Calculated properties

compound  space group  case  theory  remark  result
titanium nitride  Fm-3m  unsupported (111) film with a thickness of 1.1 nm, made, 9 atomic layers, Ti-terminated on both sides, T = 300 K, transport along [1-21]  PBEsol on rescaled r2SCAN geometries  not checked against measurements  ballistic Landauer conductance per unit width at μ − EF = -0.2 eV 7.13 G₀/nm; ballistic Landauer conductance per unit width at μ − EF = -0.1 eV 8.37 G₀/nm; ballistic Landauer conductance per unit width at μ − EF = +0.1 eV 9.96 G₀/nm; ballistic Landauer conductance per unit width at μ − EF = +0.2 eV 10.1 G₀/nm
niobium  Im-3m  unsupported (100) film with a thickness of 0.5 nm, made, conduction along [011] at 300 K, 3 atomic planes thick  r²SCAN  not checked against measurements  ballistic conductance per unit width G/W 7.60 G₀/nm; ballistic conductance per unit area 1.18 ×10¹⁵ S/m²; specific ballistic conductance (G/A) divided by its bulk value 0.641; σ/σ_bulk (same constant τ) 0.584
rhodium  Fm-3m  unsupported (110) film with a thickness of 1.75 nm, made, conduction along [001] at 300 K, 13 atomic planes thick  r²SCAN  not checked against measurements; magnetic here, unlike the bulk, perhaps spuriously; functionals differ widely on its moments  ballistic Landauer conductance per unit width at μ − EF = -0.2 eV 31.2 G₀/nm; ballistic Landauer conductance per unit width at μ − EF = -0.1 eV 28.0 G₀/nm; ballistic Landauer conductance per unit width at μ − EF = +0.1 eV 26.6 G₀/nm; ballistic Landauer conductance per unit width at μ − EF = +0.2 eV 27.7 G₀/nm
copper dialuminide  I4/mcm  unsupported (101) film with a thickness of 1.12 nm, made, 18 atomic layers thick, terminated on each side by Al 0.34 Å above the next Cu plane before relaxation, current in the [1-1-1] direction at 300 K  PBEsol on rescaled r2SCAN geometries  not checked against measurements; partly reconstructed from the ideal cut  ballistic Landauer conductance per unit width at μ − EF = -0.2 eV 8.92 G₀/nm; ballistic Landauer conductance per unit width at μ − EF = -0.1 eV 8.32 G₀/nm; ballistic Landauer conductance per unit width at μ − EF = +0.1 eV 8.78 G₀/nm; ballistic Landauer conductance per unit width at μ − EF = +0.2 eV 9.07 G₀/nm
nickel monosilicide  Pnma  unsupported (100) film with a thickness of 0.77 nm, made, 12 atomic layers thick, terminated on each side by Si 0.87 Å above the next Ni plane before relaxation, current in the [001] direction at 300 K  r²SCAN  not checked against measurements  ballistic Landauer conductance per unit width at μ − EF = -0.2 eV 5.14 G₀/nm; ballistic Landauer conductance per unit width at μ − EF = -0.1 eV 4.40 G₀/nm; ballistic Landauer conductance per unit width at μ − EF = +0.1 eV 4.04 G₀/nm; ballistic Landauer conductance per unit width at μ − EF = +0.2 eV 4.33 G₀/nm
MoSi2  I4/mmm  free-standing 1.81 nm thick (110) film, 8 atomic layers, with 5.6 N atoms/nm² adsorbed in an ordered layer on the top face, 300 K, current along [1-10]  PBEsol on rescaled r2SCAN geometries  not checked against measurements  ballistic conductance per unit width G/W 5.86 G₀/nm; ballistic conductance per unit area 0.251 ×10¹⁵ S/m²; specific ballistic conductance (G/A) divided by its bulk value 2.06; σ/σ_bulk (same constant τ) 1.03; ballistic conductance normalized to the clean-film value in the same crystallographic direction 0.766
molybdenum  Im-3m  unsupported (111) film with a thickness of 1.37 nm, made, conduction along [1-21] at 300 K, 15 atomic planes thick  PBEsol on rescaled r2SCAN geometries  not checked against measurements  ballistic Landauer conductance per unit width at μ − EF = -0.2 eV 11.3 G₀/nm; ballistic Landauer conductance per unit width at μ − EF = -0.1 eV 9.38 G₀/nm; ballistic Landauer conductance per unit width at μ − EF = +0.1 eV 8.53 G₀/nm; ballistic Landauer conductance per unit width at μ − EF = +0.2 eV 7.54 G₀/nm
niobium arsenide  I4_1md  unsupported (001) film with a thickness of 1.77 nm, made, thickness: 12 atomic layers, termination: asymmetric (Nb on top), top-side adsorbate: ordered F at 8.3 atoms/nm², temperature: 300 K, transport axis: in-plane <100> with the lower conductance  PBEsol + non-self-consistent spin-orbit coupling on rescaled r2SCAN geometries  not checked against measurements  ballistic Landauer conductance per unit width at μ − EF = -0.2 eV 6.82 G₀/nm; ballistic Landauer conductance per unit width at μ − EF = -0.1 eV 5.80 G₀/nm; ballistic Landauer conductance per unit width at μ − EF = +0.1 eV 3.93 G₀/nm; ballistic Landauer conductance per unit width at μ − EF = +0.2 eV 3.56 G₀/nm
IrSi  Pnma  free-standing 0.83 nm thick (100) film, 9 atomic layers, both faces Si-terminated and cut 1.00 Å above the next Ir layer, 300 K, current along [010]  PBEsol on rescaled r2SCAN geometries  not checked against measurements  ballistic Landauer conductance per unit width at μ − EF = -0.2 eV 7.48 G₀/nm; ballistic Landauer conductance per unit width at μ − EF = -0.1 eV 6.65 G₀/nm; ballistic Landauer conductance per unit width at μ − EF = +0.1 eV 5.93 G₀/nm; ballistic Landauer conductance per unit width at μ − EF = +0.2 eV 6.18 G₀/nm
titanium monosilicide  Pnma  unsupported (010) film with a thickness of 0.54 nm, made, conduction along [100] at 300 K, 3 atomic planes thick  RPBE on rescaled r2SCAN geometries  not checked against measurements  ballistic Landauer conductance per unit width at μ − EF = -0.2 eV 2.93 G₀/nm; ballistic Landauer conductance per unit width at μ − EF = -0.1 eV 1.74 G₀/nm; ballistic Landauer conductance per unit width at μ − EF = +0.1 eV 1.88 G₀/nm; ballistic Landauer conductance per unit width at μ − EF = +0.2 eV 2.37 G₀/nm
Al3Sc  Pm-3m  free-standing 0.71 nm thick (111) film, 3 atomic layers, with 3.5 O atoms/nm² adsorbed in an ordered layer on the top face, 300 K, current along [1-21]  r²SCAN  not checked against measurements  ballistic conductance per unit width G/W 3.12 G₀/nm; ballistic conductance per unit area 0.341 ×10¹⁵ S/m²; specific ballistic conductance (G/A) divided by its bulk value 0.607; σ/σ_bulk (same constant τ) 0.285
NiAl  Pm-3m  free-standing 0.61 nm thick (110) film, 3 atomic layers, with 8.6 N atoms/nm² adsorbed in an ordered layer on the top face, 300 K, current along [1-10]  PBEsol on rescaled r2SCAN geometries  not checked against measurements  ballistic conductance per unit width G/W 3.86 G₀/nm; ballistic conductance per unit area 0.493 ×10¹⁵ S/m²; specific ballistic conductance (G/A) divided by its bulk value 0.478; σ/σ_bulk (same constant τ) 0.192; ballistic conductance normalized to the clean-film value in the same crystallographic direction 0.558
Ir  Fm-3m  free-standing 0.68 nm thick (110) film, 5 atomic layers, 300 K, current along [001]  RPBE on rescaled r2SCAN geometries  not checked against measurements; functionals differ widely on its moments  ballistic conductance per unit width G/W 12.5 G₀/nm; ballistic conductance per unit area 1.41 ×10¹⁵ S/m²; specific ballistic conductance (G/A) divided by its bulk value 0.703; σ/σ_bulk (same constant τ) 0.347; majority-spin fraction of the ballistic conductance 51 %
nickel disilicide  Fm-3m  unsupported (111) film with a thickness of 0.31 nm, made, 3 atomic layers thick, terminated on each side by Si 0.78 Å above the next Ni plane before relaxation, current in the [1-21] direction at 300 K  RPBE on rescaled r2SCAN geometries  not checked against measurements  ballistic conductance per unit width G/W 4.18 G₀/nm; ballistic conductance per unit area 1.03 ×10¹⁵ S/m²; specific ballistic conductance (G/A) divided by its bulk value 1.65; σ/σ_bulk (same constant τ) 1.60
titanium disilicide  Cmcm  unsupported (001) film with a thickness of 0.53 nm, made, conduction along [1-10] at 300 K, 3 atomic planes thick  RPBE on rescaled r2SCAN geometries  not checked against measurements  ballistic conductance per unit width G/W 4.41 G₀/nm; ballistic conductance per unit area 0.632 ×10¹⁵ S/m²; specific ballistic conductance (G/A) divided by its bulk value 2.66; σ/σ_bulk (same constant τ) 4.36
IrAl  Pm-3m  unsupported (110) film with a thickness of 0.85 nm, made, conduction along [001] at 300 K, 4 atomic planes thick  PBEsol on rescaled r2SCAN geometries  not checked against measurements  ballistic Landauer conductance per unit width at μ − EF = -0.2 eV 11.0 G₀/nm; ballistic Landauer conductance per unit width at μ − EF = -0.1 eV 10.0 G₀/nm; ballistic Landauer conductance per unit width at μ − EF = +0.1 eV 8.69 G₀/nm; ballistic Landauer conductance per unit width at μ − EF = +0.2 eV 8.03 G₀/nm
ruthenium aluminide  Pm-3m  unsupported (100) film with a thickness of 0.75 nm, made, 5 atomic layers, Al-terminated on both sides, ordered O adlayer of 5.6 atoms/nm² on the top surface, T = 300 K, transport along [010]  RPBE on rescaled r2SCAN geometries  not checked against measurements  ballistic conductance per unit width G/W 5.33 G₀/nm; ballistic conductance per unit area 0.547 ×10¹⁵ S/m²; specific ballistic conductance (G/A) divided by its bulk value 0.441; σ/σ_bulk (same constant τ) 0.329; ballistic conductance normalized to the clean-film value in the same crystallographic direction 1.12
osmium  P6_3/mmc  unsupported (10-10) film with a thickness of 0.47 nm, made, 4 atomic layers thick, both Os surface layers 0.79 Å above the subsurface layer as cut, current in the [1-210] direction at 300 K  RPBE on rescaled r2SCAN geometries  not checked against measurements  ballistic Landauer conductance per unit width at μ − EF = -0.2 eV 8.64 G₀/nm; ballistic Landauer conductance per unit width at μ − EF = -0.1 eV 8.35 G₀/nm; ballistic Landauer conductance per unit width at μ − EF = +0.1 eV 9.04 G₀/nm; ballistic Landauer conductance per unit width at μ − EF = +0.2 eV 8.46 G₀/nm
TiAl  P4/mmm  free-standing 3.05 nm thick (001) film, indices of the four-atom cell, 15 atomic layers, both faces Al-terminated, 300 K, current along [1-10]  RPBE on rescaled r2SCAN geometries  not checked against measurements  ballistic Landauer conductance per unit width at μ − EF = -0.2 eV 30.4 G₀/nm; ballistic Landauer conductance per unit width at μ − EF = -0.1 eV 30.4 G₀/nm; ballistic Landauer conductance per unit width at μ − EF = +0.1 eV 25.0 G₀/nm; ballistic Landauer conductance per unit width at μ − EF = +0.2 eV 23.1 G₀/nm
ruthenium  P6_3/mmc  unsupported (10-10) film with a thickness of 1.17 nm, made, 10 atomic layers thick, both Ru surface layers 0.78 Å above the subsurface layer as cut, current in the [1-210] direction at 300 K  PBEsol on rescaled r2SCAN geometries  not checked against measurements; functionals differ widely on its moments  ballistic conductance per unit width G/W 21.1 G₀/nm; ballistic conductance per unit area 1.40 ×10¹⁵ S/m²; specific ballistic conductance (G/A) divided by its bulk value 0.952; σ/σ_bulk (same constant τ) 0.654; majority-spin fraction of the ballistic conductance 50 %
cobalt disilicide  Fm-3m  unsupported (111) film with a thickness of 1.23 nm, made, 12 atomic layers thick, terminated on each side by Si 0.77 Å above the next Co plane before relaxation, ordered top-side N adsorption at 8.2×10¹⁴ atoms/cm², [1-21] transport at 300 K  r²SCAN  not checked against measurements; the adsorbed layer is unstable against desorbing as molecules  ballistic conductance per unit width G/W 11.4 G₀/nm; ballistic conductance per unit area 0.720 ×10¹⁵ S/m²; specific ballistic conductance (G/A) divided by its bulk value 0.887; σ/σ_bulk (same constant τ) 0.580; ballistic conductance normalized to the clean-film value in the same crystallographic direction 0.847
tungsten carbide  P-6m2  unsupported (10-10) film with a thickness of 1.26 nm, made, [1-210] transport at 300 K, 10 atomic planes, top and bottom surfaces differ, upper one terminated by C  r²SCAN  not checked against measurements; magnetic here, unlike the bulk, perhaps spuriously; functionals differ widely on its moments; another spin state competes  ballistic Landauer conductance per unit width at μ − EF = -0.2 eV 13.5 G₀/nm; ballistic Landauer conductance per unit width at μ − EF = -0.1 eV 12.3 G₀/nm; ballistic Landauer conductance per unit width at μ − EF = +0.1 eV 10.1 G₀/nm; ballistic Landauer conductance per unit width at μ − EF = +0.2 eV 8.67 G₀/nm
PtAl  P2_13  unsupported (100) film with a thickness of 0.49 nm, made, 4 atomic planes, Al/Pt-terminated top and bottom, each cut 0.92 Å above the next Al/Pt plane, 300 K, J ∥ lower-σ in-plane <100> axis  RPBE on rescaled r2SCAN geometries  not checked against measurements  ballistic Landauer conductance per unit width at μ − EF = -0.2 eV 4.55 G₀/nm; ballistic Landauer conductance per unit width at μ − EF = -0.1 eV 4.96 G₀/nm; ballistic Landauer conductance per unit width at μ − EF = +0.1 eV 4.16 G₀/nm; ballistic Landauer conductance per unit width at μ − EF = +0.2 eV 4.25 G₀/nm
MoP  P-6m2  free-standing 3.02 nm thick (0001) film, 19 atomic layers, both faces P-terminated, 300 K, current along [11-20]  PBEsol + non-self-consistent spin-orbit coupling on rescaled r2SCAN geometries  not checked against measurements  ballistic conductance per unit width G/W 21.9 G₀/nm; ballistic conductance per unit area 0.566 ×10¹⁵ S/m²; specific ballistic conductance (G/A) divided by its bulk value 0.902; σ/σ_bulk (same constant τ) 0.668